Computed values

## BaCaCdPAs (space group No. 36)
DFT-PBEsol results
mean electron mass: 0.33 electron masses